Computed values

DFT-r2SCAN predicts that GaAl3N3As in Pm (+1.6% uniaxial strain along [100]) has a wavenumber of the lowest-lying optical phonon at the Brillouin zone centre (negative if imaginary) of 97.84 cm-1.
DFT-r2SCAN predicts that Cu2CaGeTe4 in I-42m, no. 121 (under biaxial strain of -1.6% in the (100) plane) has a wavenumber of the lowest-lying optical phonon at the Brillouin zone centre (negative if imaginary) of 22.36 cm-1.
MS2 gives ordered BeS0.2Te0.8 in Imm2, no. 44 (remark: doubtful: it includes the strain energy of another functional's geometry) an E_f of -0.57 eV/atom.
DFT-r2SCAN gives Nb5Pt in Cmmm an average volume per atom of 17.4 Å^3/atom.
AM05 predicts that KPbSeI in R3m (remark: doubtful: it includes the strain energy of another functional's geometry) has an E_f of -0.96 eV/atom.
DFT-PBEsol gives ordered Sc0.5Al0.5N in P4/mmm, no. 123 (remark: without LO-TO splitting) a maximum zone-center phonon frequency (no LO-TO splitting) of 630 cm-1.
DFT-PBEsol predicts that ordered Ba3In0.5Ga0.5O5 in I-42m, no. 121 (remark: without LO-TO splitting) has a maximum zone-center phonon frequency (no LO-TO splitting) of 618 cm-1.
DFT-PBEsol gives Co4NiPtGa6 in I4/mmm (at 10 GPa) (remark: without LO-TO splitting) a maximum zone-center phonon frequency (no LO-TO splitting) of 313 cm-1.